Simulation summary

1. cubic EuHg (Pm-3m): r²SCAN wavelength of the dip in R(λ) 560 nm, reflectivity at the bottom of the spectral dip 52 %
2. orthorhombic WPdB (Cmcm): r²SCAN wavelength of the dip in R(λ) 400 nm, reflectivity at the bottom of the spectral dip 51 %
3. rhombohedral ordered Na0.5Li2.5Sn2 (R3m): r²SCAN wavelength of the dip in R(λ) 650 nm, reflectivity at the bottom of the spectral dip 39 %
4. La2TiRh4Ge3 (P-4m2): r²SCAN wavelength of the dip in R(λ) 650 nm, reflectivity at the bottom of the spectral dip 47 %